Computed values

We ran r2SCAN on alpha-quartz SiO$_{2}$ [P3$_{2}$21] and found that its fixed-lattice dE_CBM/dT at room temperature is -0.37 meV/K, its zero-point renormalization of the conduction band minimum at fixed lattice parameters is -262 meV and its fixed-lattice ΔE$_{CBM}$(300 K) is -324 meV.
When orthorhombic InSbS$_{3}$ [Pnma] is calculated with r2SCAN, the temperature coefficient of the valence band edge at room temperature (fixed lattice) is 0.30 meV/K, the ZPR_v at fixed lattice constants is 69 meV and the phonon-induced shift of the valence band top at room temperature in a fixed cell is 133 meV.
When perovskite YScO$_{3}$ is calculated with r2SCAN, the fixed-lattice dE_CBM/dT at room temperature is -0.42 meV/K, the zero-point renormalization of the conduction band minimum at fixed lattice parameters is -333 meV and the fixed-lattice ΔE$_{CBM}$(300 K) is -400 meV.
We ran r2SCAN on rhombohedral Ge$_{4}$Te$_{3}$Se [R3m] and found that its temperature coefficient of the valence band edge at room temperature (fixed lattice) is -0.03 meV/K, its ZPR_v at fixed lattice constants is 2 meV and its phonon-induced shift of the valence band top at room temperature in a fixed cell is -6 meV.
When CaO2 [Pna21] is calculated with r2SCAN (remark: The zero-point shift is larger than 1.5 eV, far beyond any that we have tested, so it's doubtful), the temperature coefficient of the valence band edge at room temperature (fixed lattice) is 0.52 meV/K, the ZPR_v at fixed lattice constants is 427 meV and the phonon-induced shift of the valence band top at room temperature in a fixed cell is 501 meV.
We ran r2SCAN on orthorhombic SnSe [Pnma] and found that its temperature coefficient of the valence band edge at room temperature (fixed lattice) is 0.11 meV/K, its ZPR_v at fixed lattice constants is 16 meV and its phonon-induced shift of the valence band top at room temperature in a fixed cell is 41 meV.
When HT-clinoenstatite MgSiO$_{3}$ is calculated with r2SCAN, the temperature coefficient of the valence band edge at room temperature (fixed lattice) is 0.41 meV/K, the ZPR_v at fixed lattice constants is 449 meV and the phonon-induced shift of the valence band top at room temperature in a fixed cell is 507 meV.
We ran r2SCAN on orthorhombic GeTe [Pnma] and found that its fixed-lattice dE_CBM/dT at room temperature is 0.03 meV/K, its zero-point renormalization of the conduction band minimum at fixed lattice parameters is -12 meV and its fixed-lattice ΔE$_{CBM}$(300 K) is 2 meV.